Computed values

The (100) surface of Ag₂Se [Pnma] (slab thickness = 10.5 Å) was studied in HISS (remark: doubtful: the cells may differ in a second way, such as a distortion that only some of them made, so their differences needn't come from the stated change), where its conduction band minimum below the vacuum level equals 4.69 eV.
Within SOGGA, the (010) surface of Sr2LuNbO6 [P21/c] (11.6 Å film) is found to have an ionization potential of 5.50 eV.
alpha-Ti₂O₃ was studied in PBEsol+U, where its mean density of states in a window of roughly ±0.4 eV centred on EF equals 0.456 states/eV per atom.
The (0001) surface of Co₃Zn₂Ge₂ [R-3m] (slab thickness = 19.3 Å) was studied in HSE06 (remark: doubtful: it includes the strain energy of another functional's geometry), where its specific surface energy equals 1.25 J/m^2.
Within GGA-PBEsol, the (110) surface of HfNH [F-43m] (slab thickness = 7.0 Å) is found to have an ionization potential of 4.45 eV.
The (001) surface of Ti₂Rh [I4/mmm] (slab thickness = 19.4 Å) was studied in HSE06, where its theoretical VBM–CBM gap equals 0.00 eV. As measured, bulk Ti2Rh (phase not stated) has a band gap of 0 eV (a metal, no gap).
Within r²SCAN, the (100) surface of Ni₄Cu₃Al [I4/mmm] (slab thickness = 9.0 Å) is found to have a mean nearest-neighbour distance of 2.429 Å, a vertical distance between the film's topmost and bottommost nuclei of 7.336 Å and a minimum nearest-neighbour distance of 2.390 Å.
The (001) surface of FrGaS₂ [C2/c] (slab thickness = 10.9 Å) was studied in HSE06, where its theoretical VBM–CBM gap equals 3.65 eV.
Within GGA-PBEsol, the (100) surface of Cs2GeF2Cl4 [I4/mmm] (7.0 Å film) is found to have a theoretical min. direct gap of 3.310 eV.
The (100) surface of Fr4RbBr5 [Immm] (7.7 Å film) was studied in PET-MAD-S 1.6 (machine-learned potential), where its specific surface energy equals 0.16 J/m^2.
Na₃Sr₂CaSb₂Bi [Amm2] was studied in PET-OMat-S (machine-learned potential), where its cell volume per atom equals 31.9 Å³/atom.
Within GGA-PBEsol, the (010) surface of Hf2TaMoSi2 [Pmc21] (16.5 Å film) is found to have a theoretical VBM–CBM gap of 0.00 eV.